formula  symmetry  theory  average distance from La to its 9 nearest neighbors [Å]
La$_3$YAg$_4$Te$_8$  P1, No. 1  HSE06 hybrid DFT  3.401